Calculated properties

With r2SCAN, we obtain for interstitial Pd in amorphous Ti₃₅Al₁₅N₅₀ (relaxation started from the biggest holes in the network, averaged over sites) (remark: a learned potential made the glass) an electrons lost by Pd at the lowest-barrier hop's transition state (Bader analysis) of -0.47 e, a Bader atomic volume of Pd at the saddle point of the lowest-barrier jump of 19.6 Å³, a local moment on the Pd atom at the top of the lowest migration barrier of 0 μB and a d_min(Pd–X), X = any atom, at the lowest-energy-barrier saddle point of 2.20 Å. With r2SCAN, we obtain for vacancy-assisted Pd migration in titanium carbosilicide (Ti₃SiC₂) (P6₃/mmc) (Si-site substitutional–vacancy pair, vacancy also on the Si site) a net atomic charge of Pd from Bader analysis, lowest-energy state of -1.18 e, a magnetic moment of Pd in the lowest-energy state of 0 μB, a relaxation volume in the lowest-energy state of 6.0 Å³, a closest Pd-Si contact in the lowest-energy structure of 2.65 Å and a closest Pd-Ti contact in the lowest-energy structure of 2.73 Å.